Simulation summary

MnIr5 (Cmmm, no. 65), (010) face, slab thickness = 5.7 Å | PBEsol+DMFT | highest long-lived on-site d-electron moment in the paramagnetic (PM) phase: 2.036 Bohr magnetons | max. d-shell μ_inst: 2.722 Bohr magnetons
HfVO4 (P21/c), (001) surface, 14.6 Å film | PBEsol+DMFT | highest long-lived on-site d-electron moment in the paramagnetic (PM) phase: 1.954 Bohr magnetons | max. d-shell μ_inst: 2.187 Bohr magnetons
Ti2GaGe3, film with its surfaces parallel to the (010) planes, roughly 11 angstroms thick, using the ordered phase's crystallographic axes, outermost titanium atoms replaced by zirconium | PBEsol+DMFT | highest long-lived on-site d-electron moment in the paramagnetic (PM) phase: 0.124 Bohr magnetons | max. d-shell μ_inst: 1.638 Bohr magnetons | QP mass enhancement: 1.072
NiCu3 (P4/mmm, no. 123), neutral interstitial O atom (O_i), 32-atom supercell | PBEsol+DMFT | highest long-lived on-site d-electron moment in the paramagnetic (PM) phase: 0.226 Bohr magnetons | max. d-shell μ_inst: 0.985 Bohr magnetons
V2Cr2Al5 (Immm, no. 71) | PBEsol+DMFT | highest long-lived on-site d-electron moment in the paramagnetic (PM) phase: 1.158 Bohr magnetons | max. d-shell μ_inst: 2.335 Bohr magnetons | QP mass enhancement: 1.917
Ba3MnSb2O6 (P-3) | PBEsol+DMFT | highest long-lived on-site d-electron moment in the paramagnetic (PM) phase: 4.765 Bohr magnetons | max. d-shell μ_inst: 4.791 Bohr magnetons
V3Ga2N (P4132), C substituting for N, 25% C | PBEsol+DMFT | highest long-lived on-site d-electron moment in the paramagnetic (PM) phase: 0.234 Bohr magnetons | max. d-shell μ_inst: 1.846 Bohr magnetons
Fe5Co3 (P4/mmm), neutral Co vacancy (site 1 of 2), 32-atom cell | PBEsol+DMFT | highest long-lived on-site d-electron moment in the paramagnetic (PM) phase: 2.354 Bohr magnetons | max. d-shell μ_inst: 2.661 Bohr magnetons
MnRu2RhGa2 (C2/m) | PBEsol+DMFT (remark: not the ground state) | highest long-lived on-site d-electron moment in the paramagnetic (PM) phase: 3.315 Bohr magnetons | max. d-shell μ_inst: 3.543 Bohr magnetons
Hf3Cr2C2N3 (R3m) | PBEsol+DMFT | highest long-lived on-site d-electron moment in the paramagnetic (PM) phase: 1.664 Bohr magnetons | max. d-shell μ_inst: 2.409 Bohr magnetons
NiTa2O6 (P42/mnm), Cd substituting for Ni, 1 in 4 | PBEsol+DMFT | highest long-lived on-site d-electron moment in the paramagnetic (PM) phase: 1.868 Bohr magnetons | max. d-shell μ_inst: 1.907 Bohr magnetons
Ba2La2CoTe2O12 (R-3, no. 148) | PBEsol+DMFT | highest long-lived on-site d-electron moment in the paramagnetic (PM) phase: 2.857 Bohr magnetons | max. d-shell μ_inst: 2.886 Bohr magnetons
Fe2Co (I4/mmm, no. 139), neutral Fe monovacancy (V_Fe), 27-atom supercell | PBEsol+DMFT | highest long-lived on-site d-electron moment in the paramagnetic (PM) phase: 2.353 Bohr magnetons | max. d-shell μ_inst: 2.666 Bohr magnetons
MnFe2Si (Fm-3m, no. 225) | PBEsol+DMFT | highest long-lived on-site d-electron moment in the paramagnetic (PM) phase: 2.664 Bohr magnetons | max. d-shell μ_inst: 3.010 Bohr magnetons
VRuCoGa (F-43m, no. 216), Ti atom occupying a vanadium lattice site (Ti_V), 1-in-8 replacement | PBEsol+DMFT | highest long-lived on-site d-electron moment in the paramagnetic (PM) phase: 0.580 Bohr magnetons | max. d-shell μ_inst: 1.789 Bohr magnetons
BaMnCO3F2 (P6_3/m, no. 176) | PBEsol+DMFT | highest long-lived on-site d-electron moment in the paramagnetic (PM) phase: 4.882 Bohr magnetons | max. d-shell μ_inst: 4.893 Bohr magnetons